First-principles data

- Sn₂Ge₃Se₂Te₃(0 1 0) [Cm], d_slab = 8.3 Å: SevenNet-0 (machine-learned potential) surface energy per unit area 0.2 J m-2
- ordered Ta₀.₅Nb₀.₅N(0 1 0) [Pmm2], d_slab = 10.3 Å: PET-OMat-S (machine-learned potential) surface energy per unit area 2.6 J m-2
- rock-salt AgCl [Fm-3m], (001) surface, 16.3 Å film: GGA-PBEsol surface energy per unit area 0.2 J m-2
- PbSi₅C₆(101̄0) [P31m], d_slab = 14.4 Å: SevenNet-l3i5+D3(BJ) (machine-learned potential) surface energy per unit area 2.9 J m-2
- hcp zinc(0001), d_slab = 7.4 Å: MACE-MPA-0 (machine-learned potential) surface energy per unit area 0.3 J m-2; vs experiment: surface energy = 0.4 J/m² (single crystal, (0001) face, 298 K, approximate value, cleavage)
- Zn₂CdO₃(1 0 0) [Cmc2₁], d_slab = 10.2 Å: r2SCAN+D4 (remark: doubtful: it includes the strain energy of another functional's geometry) surface energy per unit area 1.2 J m-2
- CoPt₂Ni(1 1 0) [Pmmm], d_slab = 8.6 Å: GGA-PBEsol surface energy per unit area 2.0 J m-2
- Pb5S3SeTe [R3m], (11-20) surface, 4.3 Å film: GGA-PBEsol surface energy per unit area 0.3 J m-2